Calculated properties

formula; space group; system; functional; remark; isotropic part of the ¹⁷O hyperfine tensor [MHz]; anisotropic part b of the ¹⁷O hyperfine interaction (A∥ = a_iso + 2b) [MHz]; quadrupolar coupling constant χ of oxygen-17 [MHz]; Voronoi spin population of the atom [electrons]
quartz (SiO₂); P3₂21; Au interstitial, charge +2, spin 1/2, about C2 symmetry, nucleus: O with 2 Si at 1.62 to 1.66 Å, 2.58 Å from the atom with the most spin, mean of 2 alike; DD-PBE0 on HSE06 geometries; -; -21.9; -4.89; -5.22; 0.027
monoclinic HfO2; P21/c; Cr on Hf's site, charge +2, spin 1, about C1 symmetry, nucleus: O with 3 Hf at 2.17 to 2.41 Å and 1 Cr at 2.18 Å, 2.18 Å from the atom with the most spin; DD-PBE0 on HSE06 geometries; a lower, rearranged state exists; -3.61; -4.72; -2.40; 0.047